Computed values

At the DFT-PBEsol level, B₅N₂P₂As in Cm, no. 8 shows a calculated energy gap of 0.0 eV. According to r2SCAN+rVV10, NiCs₂F₅ in P4/mmm, no. 123 (-3.6% strain along [001], no Poisson relaxation) has a calculated energy gap of 1.2 eV. At the MS1 level, In4GeSb2Te in I-42m shows a calculated energy gap of 0.0 eV. According to N12, Pd₃NbMg₂ in P4/mmm, no. 123 has a calculated energy gap of 0.0 eV. According to DFT (r2SCAN), ZrS₂ in C2/m, no. 12 has a calculated energy gap of 1.3 eV. Measurements on ZrS2 (P-3m1) find a band gap of 1.7 eV. At the hybrid DFT (HSE06) level, TaLaO₄ in P2/c, no. 13 shows a calculated energy gap of 5.5 eV. At the LAK level, PdNiTi₄ in Cmmm, no. 65 shows a calculated energy gap of 0.0 eV. According to HSE12, B₄P₂AsSb in Amm2, no. 38 has a calculated energy gap of 1.5 eV. At the hybrid DFT (HSE06) level, AlCuAg₂ in Imm2, no. 44 (in the unit cell of Ag₂CuIn) shows a calculated energy gap of 0.0 eV. At the DFT (LDA) level, Pd₃ScMg₂ in P4/mmm, no. 123 shows a calculated energy gap of 0.0 eV. At the hybrid DFT (HSE06) level, AlZrIn6 in P4/mmm (on the lattice of MgZrIn6) shows a calculated energy gap of 0.0 eV. According to PBEsol+DMFT, RuNaO₃ in P2₁/m, no. 11 has a calculated energy gap of 0.0 eV. At the r2SCAN-L level, Ga₂In₂N₃As in Pmm2, no. 25 (+3.6% equibiaxial strain in (010), other strain components zero) shows a calculated energy gap of 0.0 eV. According to PBEsol+DMFT, AuNiO2 in P63/mmc has a calculated energy gap of 0.0 eV. At the DFT (r2SCAN) level, TlCuGeS₄ in I4̄, no. 82 (in the unit cell of CuInGeS₄) shows a calculated energy gap of 0.8 eV. At the MS-B86bl level, ScRhNi2 in P4/mmm (on the lattice of ScRhPt2) shows a calculated energy gap of 0.0 eV. At the hybrid DFT (HSE06) level, LaSc2Ga2 in I4/mmm shows a calculated energy gap of 0.0 eV. At the hybrid DFT (HSE06) level, ordered Mg₀.₇₅Cd₀.₂₅Se in Cm, no. 8 shows a calculated energy gap of 3.0 eV. At the DFT (r2SCAN) level, RhNiF₆ in R3̄, no. 148 shows a calculated energy gap of 0.2 eV. According to HSEsol, gamma-InSe has a calculated energy gap of 1.0 eV. Measurements on InSe (R3m) find a band gap of 1.25 eV (γ, single crystal, 298 K, PL peak energy, exfoliated multilayer flake about 20 nm thick, photoluminescence). At the AM05 level, orthorhombic ZnSiN₂ in Pna2₁, no. 33 shows a calculated energy gap of 3.4 eV. At the hybrid DFT (HSE06) level, Zn₂PBr in I4̄2d, no. 122 (-1.5% strain along [001], no Poisson relaxation) shows a calculated energy gap of 2.9 eV. According to sX-LDA, AcRhH6 in R-3m (-2% biaxial strain in the (0001) plane) has a calculated energy gap of 2.7 eV. According to HISS, Y2CS in R-3m has a calculated energy gap of 0.8 eV. At the DFT (LDA) level, Sn₂AuZr in P4/mmm, no. 123 shows a calculated energy gap of 0.0 eV. According to hybrid DFT (HSE06), HfTiCu in I4mm (+1.5% uniaxial strain along [100]) has a calculated energy gap of 0.0 eV. According to hybrid DFT (HSE06), CuIrHfSc in F4̄3m, no. 216 has a calculated energy gap of 0.0 eV. At the HSE12s level, zinc-blende ZnSe (+1% strain along [110], no Poisson relaxation) shows a calculated energy gap of 2.6 eV. In the lab, unstrained ZnSe (F-43m) shows a band gap of 2.7 eV (bulk). At the DFT-PBEsol level, KHF2 in R-3m shows a calculated energy gap of 6.7 eV. At the hybrid DFT (HSE06) level, body-centered cubic Ba (biaxial ε_∥ = +1.5%, (001) plane) shows a calculated energy gap of 0.0 eV. When unstrained Ba (bcc, Im-3m) is measured, the band gap is 0 eV (a metal, no gap). According to DFT-PBEsol, KScO2 in P63/mmc has a calculated energy gap of 3.7 eV. At the AM05 level, Pt₅PdCo₂ in I4/mmm, no. 139 (+2.4% strain along [001], no Poisson relaxation) shows a calculated energy gap of 0.0 eV.